Simulation summary

Q: What does PBE+D2 give for a free-standing 2D crystal of manganese(II) iodide (with the lattice vectors of MgI2)?
A: The largest on-site spin moment is 4.168 μB.